Calculated properties

At the PET-OMAD-S (machine-learned potential) level, cubic PtAl₃ in No. 223 shows a mean atomic volume of 15.1 Å3/atom. According to MACE-MPA-0 (machine-learned potential), HfSiC2 in R3m (+1% biaxial strain in the (0001) plane) has a mean atomic volume of 13.6 Å3/atom.